Crystal	Symmetry	Case	Method	Remark	Result
O3 adsorbed on fluorinated anatase TiO2(101), with 5.2 terminal F and 5.2 bridging F per nm²	-	coverage 0.86 per nm², intact	r2SCAN+rVV10	-	shortest nonbonded distance from adsorbate O to surface Ti 3.79 Å; largest change in O-O bond length on adsorption 0.003 Å
clean silicon (001) 2×1 surface with one tin atom just beneath the site	-	reaction BH3(g) → BH2* + H* (dissociative adsorption) at the two atoms of one dimer (bare Si and bare Si), cell cross-section 2.36 nm² parallel to the surface	RPBE//r2SCAN+rVV10	not checked against measurements	adsorption energy before reaction (negative if bound) -1.62 eV; reaction energy (from the separated reactants to the product) -1.59 eV
pristine iridium (111) substrate	-	Mo atom (in F5Mo; bonded to 5 F, and to Ir of the surface) of the adsorbed product of the step MoF6 → MoF5* + F*, θ = 0.98 nm⁻²	r2SCAN ΔSCF on r2SCAN+rVV10 geometries	not checked against measurements; the product may have lower forms; less sure for a transition metal in a compound	core-level Mo 3d5/2 binding-energy shift (relative to Mo bonded to 6 F in gaseous MoF6, after adding the adsorbate-free surface's work function) -7.54 eV; initial-state part of the Mo 3d5/2 shift (relative to Mo bonded to 6 F in gaseous MoF6, after adding the adsorbate-free surface's work function) -3.04 eV; final-state (screening) part of the Mo 3d5/2 shift (relative to Mo bonded to 6 F in gaseous MoF6, after adding the adsorbate-free surface's work function) -4.50 eV
Ru(0001), with a full layer of H in fcc hollows	-	C atom (in C9H24NO3Si, which has no bond to the surface; bonded to 2 H, N and C) of reacted (3-aminopropyl)triethoxysilane (turned into C9H24NO3Si (with H from the slab, with no bond to the surface)), coverage 0.63 per nm²	r2SCAN ΔSCF on r2SCAN+rVV10 geometries	its lab check passed, but had no case like this; other products may be lower; the hole is probably overscreened in this small cell	core-level C 1s binding energy (from the Fermi level, calibrated to one measured line) 287.38 eV
aqueous complexation of [In(C₂O₄)(H₂O)₄]⁺ by C₂O₄²⁻ yielding [In(C₂O₄)₂(H₂O)₂]⁻ + 2 H₂O	-	ligand, in any protonation state: oxalate	PBE0-D3(BJ)/SMD//B3LYP-D4 with no outer waters	the same calculation in ωB97M-V/SMD missed its lab check; the method's mean absolute error on like measurements is 8.8 log units	log10 of the binding constant at 25 °C 17.2
hydroxylated α-Al₂O₃(0001) (15.3 bridging OH/nm²)	-	N atom (in C10H24MoN3; bonded to 2 C and Mo; accepting an H bond from O) of the adsorbed product of the step O-H* + Mo(NtBu)2(NMe2)2 → O-Mo(NtBu)2(NMe2)* + HNMe2, θ = 0.73 nm⁻²	HSE06 ΔSCF on r2SCAN+rVV10 geometries	its lab check passed, but had no case like this; the product may have lower forms	core-level N 1s binding energy (from the vacuum level of the adsorbate-free surface, calibrated to one measured line) 402.86 eV
interstitial C at the Σ5 (310)[001] symmetric tilt grain boundary in L12 Al3Sc	-	1.89 solute atoms per nm²	r2SCAN + Landauer transport	this method missed its lab check on pure metals' clean boundaries; may not be converged	specific resistance added to the clean boundary's 0.52 fΩ m²; specific resistance 2.31 fΩ m²; mean electron reflection probability 57.2 %; Landauer conductance per area 0.2478 ×10¹⁵ S/m²
HfO₂(1̄11) (monoclinic, hydroxylated, 2.3 terminal OH nm⁻² + 2.3 bridging OH nm⁻²)	-	N atom (in C4H12NSi; bonded to 2 C and Si, and to Hf of the surface) of the adsorbed product of the step O-H* + SiMe2(NMe2)2 → O-SiMe2(NMe2)* + HNMe2, θ = 0.76 nm⁻²	r2SCAN+rVV10	the product may have lower forms	shortest bond length N-C 1.48 Å; longest bond length N-C 1.49 Å; bond length N-Si 1.82 Å; bond length N-Hf (to the surface) 2.59 Å; height above the adsorbate-free surface's top heavy atom 0.8 Å
Ga single atom on freestanding 1H-MoS₂ (monolayer) with a 21.8° tilt grain boundary of 5-7 dislocation cores and S-S bonds	-	transition-state structure for through-plane migration across the sheet	r2SCAN+rVV10	-	deformation energy of the sheet 1.68 eV
H₃PO₄-assisted hydrolysis of the Si–N bond in the silicon nitride cluster model Si(NH₂)₃-NH₂ in aqueous solution	-	3 extra explicit H2O, [etchant] = 1 M, associative pathway	ωB97M-V/C-PCM//B3LYP-D4	this method missed its lab check	Gibbs energy of the reactant complex relative to the separated reactants (25 °C) -12.8 kJ/mol; Gibbs energy of the first transition state relative to the separated reactants (Si-O forms, 25 °C) 39.4 kJ/mol; Gibbs energy of the first intermediate relative to the separated reactants (adduct, 25 °C) -1.0 kJ/mol; Gibbs energy of the second transition state relative to the separated reactants (H transfer, 25 °C) 15.2 kJ/mol; Gibbs energy of the second intermediate relative to the separated reactants (adduct, 25 °C) 9.3 kJ/mol; Gibbs energy of the third intermediate relative to the separated reactants (adduct, 25 °C) -62.2 kJ/mol
free-standing 2H-WSe₂ ML with Cr at one W site and an H atom adsorbed beside it	-	-	rev-vdW-DF2	the same atoms are lower as another defect; its spin or shape changed in this method; a lower bound, as the guest's own compounds aren't counted; not checked against measurements	formation energy when neutral (W-rich, with Cr from bcc Cr and H from H2 gas) 1.66 eV; formation energy when neutral (Se-rich, with Cr from bcc Cr and H from H2 gas) 0.18 eV
α-quartz SiO2	P3221	Bi on Si's site, net spin 0 μB at charge +1 and 1 μB at charge 0	HSE06	such barriers missed their lab check, and real ones can be far lower	classical capture barrier from the configuration-coordinate curves (hole capture at charge 0) 0.16 eV; Marcus capture barrier (hole capture at charge 0) 0.14 eV
reaction GeF(OH)₂(g) + e⁻ → Ge(OH)₂⁺(g) + F⁻(g) + e⁻	-	-	B2GP-PLYP-D3(BJ)//ωB97X-D3(BJ)	not checked against measurements	thermochemical threshold energy at 0 K 9.42 eV
pristine am-InGaZnO₄ surface	-	surface Zn atom (bonded to 3 O, and to Cl of the adsorbate; 1.5 Å below the adsorbate-free surface's top heavy atom; one of 2 alike) beside reacted HCl (split into Cl (on Zn) and H (on O)), θ = 0.86 nm⁻²	HSE06 ΔSCF on r2SCAN+rVV10 geometries	its lab check passed, but had no case like this; one small patch, and a learned potential made the glass; other products may be lower	core-level Zn 2p3/2 binding-energy shift (relative to the substrate's own line) 0.33 eV
(0001) surface of β-Si₃N₄ bearing 6.0 NH₂ and 6.0 NH per square nanometer	-	band of the symmetric N-C stretch of CH3 bonded to N (mixed with the rock of CH3 bonded to N; one mode per cell) at the reacting site after the step N-H* + SiMe3(NMe2) → N-SiMe2(NMe2)* + CH4, cell covering 1.5 square nanometres	PBEsol	not checked against measurements; the product may have lower forms	infrared intensity (per cell, field normal to the surface) 18 km/mol
amorphous multicomponent oxide with In, Ga and Zn cations in a mole ratio of 3:1:2	-	Zn atom (bonded to 5 O at 1.96 to 2.21 Å), defect-free, melt-quenched sample 4	r2SCAN with semicore states	such values missed their lab check; a learned potential made the glass	quadrupole coupling C_Q of ⁶⁷Zn -19.8 MHz
isolated Pb atom on suspended graphene with a 555-777 reconstructed double vacancy	-	transition-state structure for through-plane migration across the sheet	r2SCAN+rVV10	-	distance from the sheet's mid-plane 0.06 Å; Bader charge of Pb 1.23 e; Hirshfeld moment of Pb 0.00 μB; net spin moment 0 μB; shortest Pb-C distance 2.00 Å; deformation energy of the sheet 9.55 eV
cubic diamond (C)	-	complex of nitrogen at a substitutional site and interstitial hydrogen, charge +1, spin 1/2, about C3v symmetry, nucleus: N with 1 H at 1.07 Å and 3 C at 1.49 Å, part of the defect, 2.27 Å from the atom with the most spin	HSE06	-	principal ¹⁴N hyperfine value (smallest in size) 41.7 MHz; principal ¹⁴N hyperfine value (middle in size) 41.7 MHz; principal ¹⁴N hyperfine value (largest in size) 89.5 MHz; core-polarization part of the isotropic ¹⁴N hyperfine coupling -16.0 MHz
isolated neutral Si–Sb atom pair	-	state: lowest found, energy reference: free atoms	scalar-relativistic r2SCAN	not checked against measurements; the basis may hold a barely bound electron too tightly	interaction energy (0.4 Å apart) 2494.8 eV
wurtzite GaN co-doped with Zn (16.7% of cation sites) and Zr (16.7% of cation sites)	-	zero stress, one Ga₃₂Zn₈Zr₈N₄₈ special quasirandom structure (SQS)	r2SCAN+rVV10	this method missed its lab check	optical permittivity perpendicular to c 6.11; optical permittivity along c 6.26
reaction Al(CH3CH(CH2)CH3)(Cp)* → Al(Cp)* + CH3CH(CH2)CH3* on Al-terminated Al3Ta(110)	-	-	optB88-vdW//rev-vdW-DF2	this method puts whole depositions too far uphill	reaction energy (each species adsorbed separately) 0.15 eV
wurtzite GaN	No. 186	complex of boron at the gallium position and fluorine at the nitrogen position, charge 0, atom: B with 1 F at 1.44 Å and 3 N at 1.61 Å, part of the defect	r2SCAN ΔSCF	such values missed their lab check, which had only other elements	core-level B 1s binding-energy shift (relative to B on Ga's site at charge 0) 0.37 eV; initial-state part of the B 1s shift (relative to B on Ga's site at charge 0) 0.02 eV; final-state (screening) part of the B 1s shift (relative to B on Ga's site at charge 0) 0.35 eV
reaction Ru(Me-amd)* + H* → Ru* + HMe-amd* on Al-terminated RuAl(100)	-	HMe-amd: N,N'-dimethylacetamidine, Me-amd: N,N'-dimethylacetamidinate	rev-vdW-DF2	the saddle is only one stage's, and another may be higher; a lower path, on which other bonds change too, may exist; DFT didn't follow the whole path	Ru-N distance in the transition state (breaking bond) 2.30 Å; N-H distance in the transition state (forming bond) 1.47 Å; magnitude of the transition state's imaginary frequency (rigid slab) 1443 cm-1; net Bader charge on the adsorbate in the transition state -2.55 e; zero-point correction to the forward barrier -0.05 eV
dissociative electron attachment to gas-phase Ge(GeH₃)Cl₃ producing GeCl₃⁻ and GeH₃	-	-	ωB97M-V//ωB97X-D3(BJ)	not checked against measurements	thermochemical threshold energy at 0 K -1.05 eV